compound; space group; functional; remark; hole eff. mass (directional harmonic avg.) [m0]
Al2 Ga4 In1 N7; #160; GGA-PBEsol; doubtful; 0.818
S1 Se2 Y2; #71; MVS; -; 0.475
As1 Ga5 P4; #160; r2SCAN+SOC; -; 0.231
Cl2 S1 Sr2; #164; DFT-LDA; -; 1.165
Ge1 Sb1 Se3; #148; HSE06+D3(BJ); -; 0.243
Br5 Fr1 Na4; #71; mBEEF; -; 2.065
Br1 P1 Sr2; #141; GLLB-SC; -; 1.005
MgCd2PClI2; Pm; EV93; doubtful; 0.511
Ge2 O6 Ti1; #162; LDA (VWN); -; 1.059
Li2 Si1 Zn1; #216; r²SCAN; -; 0.124
ZnAgRhH6; F-43m; r²SCAN; -; 0.793
Ga1 Ge1 K1 Se4; #82; GGA-PBEsol; doubtful; 1.624
Cs2 Ge1 Hg1 S4; #5; LAK; -; 2.963
Al1 La2 Lu1 O6; #14; r²SCAN; -; 1.465
Ag2 B1 Sc1 Se4; #82; r²SCAN; -; 1.669
Ag1 Hg1 Li1 Se3 Si1 Te1; #1; N12; -; 0.860